Computed values

When the 180° domain wall on the (11-20) plane in wurtzite Al0.917Mg0.042Hf0.042N (armchair IDB, one random alloy configuration, 240 sites) is calculated with r2SCAN+rVV10, the lav(Al), domain interior is 1.894 Å, the lav(Mg), domain interior is 2.035 Å, the lav(Hf), domain interior is 2.031 Å, the mean Al bond length at the domain wall is 1.888 Å, the mean Mg bond length at the domain wall is 2.029 Å and the mean Hf bond length at the domain wall is 2.032 Å.